DFT results

[vdW-DF-cx] Cu2NiSnO4 [P2/m]: maximum site-projected spin moment = 1.518 Bohr magnetons
[LDA] FeNi2Te4 [C2/m], +2% biaxial strain in the (001) plane: theoretical band gap Eg = 0.00 eV